First-principles data

* reaction (Cp)* → cyclo[CCHCHCHCH]* + H* on Ir(211) precovered with 5.5 O per nm², periodic surface cell of 1.09 square nanometres: harmonic transition-state theory on RPBE//rev-vdW-DF2 decadic logarithm of the forward rate coefficient in s⁻¹ at 200 °C 4.2, decadic logarithm of the forward rate coefficient in s⁻¹ at 300 °C 5.9, decadic logarithm of the forward rate coefficient in s⁻¹ at 400 °C 7.1, 300 °C reverse rate constant per site at unit coverages, log10(k/s⁻¹) 7.9